Simulation summary

crystal & system & theory & remark & out-of-plane IR intensity per cell [km/mol] \\
\hline
clean, 2×1-reconstructed (001) face of silicon & band of the antisymmetric B-H stretch of BH2 bonded to Si and Sn (one mode per cell) at the reacting site after the step BH3(g) → BH2* + H* (at the two atoms of one dimer (bare Si and bare Sn)), in-plane cell area of 2.4 nm² & rev-vdW-DF2 & not checked against measurements; the product may have lower forms & 0.0 \\
low-cristobalite SiO$_2$(101) (single-silanol coverage: 4.9 nm⁻²) & band of the Si-O stretch of O bonded to Hf and Si (mixed with the O-C stretch of CH2 bonded to C and O; one mode per cell) at the reacting site after the step O-H* + Hf(OEt)4 → O-Hf(OEt)3* + EtOH, in-plane cell area of 1.6 nm² & DFT-PBEsol & not checked against measurements; the product may have lower forms & 410 \\
bare Ru(0001) & band of the antisymmetric Ti-Cl stretch of Cl bonded to Ru and Ti (one mode per cell) at the reacting site before the step TiCl2* → TiCl* + Cl* (earlier: TiCl4 dissociates at its bond to Cl, then the fragment gives Cl to the face), 1.0 nm² cell & DFT-PBEsol & not checked against measurements & 0.0 \\
β-Si$_3$N$_4$(0001) with 6.0 NH$_2$/nm² and 6.0 NH/nm² & band of the umbrella of CH3 bonded to C (mixed with the wag of CH2 bonded to C and N; one mode per cell) at the reacting site after the step N-Hf(NH2)(NEtMe)2* + NH3 → N-Hf(NH2)2(NEtMe)* + HNEtMe (earlier: Hf(NEtMe)4 binds at N-H and loses NEtMe as HNEtMe, then NH3 replaces the grafted group's NEtMe with NH2, releasing HNEtMe), in-plane cell area of 1.5 nm² & rev-vdW-DF2 & not checked against measurements; the product may have lower forms & 0.2 \\